interstitial Cu atom diffusing along the (10-12) twin boundary of WC-prototype TaN by r²SCAN (remark: not checked against measurements) => segregation energy referenced to the identical defect in bulk TaN (negative values favor segregation) -5.22 eV